Simulation summary

## GeBi4STe6 (space group P-3m1, trigonal)
HSE06 results
computed widest gap near the Fermi level: 0.777 eV
computed gap between filled and empty levels: 0.777 eV

## PtPd2Cu (space group Cmcm, orthorhombic)
PBEsol results
volume: 14.0 Å³ per atom

## MoSSe, phosphorus incorporated on the sulfur sublattice in a sheet, 1-in-12 replacement
r²SCAN results
lattice constant a: 3.260 Å
height between the outermost atoms: 3.208 Å
mean distance from the doped site to its 3 nearest neighbours: 2.388 Å
change in area per atom: 0.602 %

## TaNb2W2Mo (010) surface (space group Amm2, orthorhombic), 4.5 Å thin film
r2SCAN+SOC results
computed band gap: 0.00 eV

## Au2Zn2In (100) surface (space group I4/mmm, tetragonal), 9.2 Å thin film
PBEsol results
density of states within about 0.2 eV of the Fermi level: 0.353 states/eV per atom

## YWN3 (space group C2/c, monoclinic)
PBEsol results
volume: 14.8 Å³ per atom

## BaPtZnIn (11-20) surface (space group R3m, rhombohedral), 4.5 Å thin film
r²SCAN results
work function: 2.79 eV

## TiMo2TaS8 (space group P-6m2, hexagonal)
GFN1-xTB (tight binding) results
remark: doubtful: it relaxed to a cell whose proportions differ from the given one's by over 8%
elastic constant C33: 86.03 GPa
elastic constant C44: 4.18 GPa
Poisson's ratio (Hill average): 0.339

## AgMnBr3 (space group C2/m)
HSE06 results
largest spin moment on one atom: 4.675 μB

## GdScGe (100) surface (space group I4/mmm, tetragonal), 6.3 Å thin film
PBEsol results
magnetic moment: 2.64 μB per atom

## MnFeHfSi2 (space group I-4m2, tetragonal)
SevenNet-l3i5 (machine-learned potential) results
formation energy: -0.61 eV per atom

## CuAu5Sn4, (110) film, about 12 Å thick, with In for the outermost Sn
HSE06 results
density of states within about 0.2 eV of the Fermi level: 0.333 states/eV per atom